When Co$_4$NiS$_8$V (R3m) ((0001) in-plane biaxial strain of +2%) is calculated with r²SCAN+rVV10, the total magnetic moment per atom is 0.21 Bohr magnetons per atom.
We ran GGA-PBEsol on BaPdPO6 (P312) (remark: doubtful: the average over energy may be far from the value at the Fermi level itself, and can even change the other way) and found that its density of electronic states g(E) within roughly 0.2 eV on either side of the Fermi level is 0.565 states/eV per atom.
When CrFrS$_2$ (R-3m) (UUDD spin arrangement) is calculated with BLYP+U, the maximum atom-resolved spin moment is 3.316 Bohr magnetons.
We ran GGA-PBEsol on Al$_6$Fe$_8$GaIn (Fmmm) (NM calculation) and found that its atomic volume is 12.0 Å^3/atom.
We ran RS-DDH on 3C-SiC (F-43m) and found that its computed E$_g$ (direct) is 5.773 eV. In experiments on SiC (F-43m), the smallest direct gap is 6.0 eV (3C, 298 K).
We ran r²SCAN on Al$_3$Ga$_2$P$_8$Sc$_3$ (Cmm2) and found that its largest Al–ligand distance in the first coordination shell is 2.386 angstrom.
When Hf$_4$S$_3$Se$_7$Sn (P3m1) (uniaxially strained by -1.6% along [1-100]) is calculated with DFT-LDA (remark: doubtful: the gap is so narrow that the bands may be crossed or inverted), the computed E$_g$ (direct) is 0.955 eV.
We ran r²SCAN on Cr$_3$Pd (Pm-3n) and found that its E$_{form}$ is 0.48 eV/atom.